{"formula": "Nb4NiSi", "sg": "P4/mcc", "xc": "r²SCAN", "incompressibility [GPa]": 200}
{"formula": "GaScO₃", "sg": "C2/m", "xc": "r²SCAN", "incompressibility [GPa]": 160}
{"formula": "Ba₂AsS₃I", "sg": "Pnma", "xc": "r2SCAN+rVV10", "incompressibility [GPa]": 34}
{"formula": "PtMg₃", "sg": "P6₃/mmc", "xc": "r²SCAN", "incompressibility [GPa]": 77}
{"formula": "hexagonal Pd₂Ge", "xc": "GGA-PBEsol", "incompressibility [GPa]": 179}
{"formula": "ZnLi₂F₄", "sg": "P4₁22", "xc": "r²SCAN", "incompressibility [GPa]": 67}
{"formula": "Sr₂Si₃", "sg": "P2₁/m", "xc": "r²SCAN", "incompressibility [GPa]": 49}
{"formula": "laitakarite (Bi₄Se₃)", "sg": "R3̄m", "xc": "r2SCAN+D4", "incompressibility [GPa]": 35}
{"formula": "VSc₈N₆", "sg": "R3̄", "xc": "r2SCAN+rVV10", "incompressibility [GPa]": 132}
{"formula": "Ba₂RbAs₅", "sg": "Cmc2₁", "xc": "r2SCAN+rVV10", "incompressibility [GPa]": 34}
{"formula": "V₇IrCu₁₆Cs₈Se₃₂", "sg": "P1", "xc": "r2SCAN+rVV10", "incompressibility [GPa]": 23}
{"formula": "GaRh₂Sr₂", "sg": "C2/c", "xc": "r²SCAN", "incompressibility [GPa]": 68}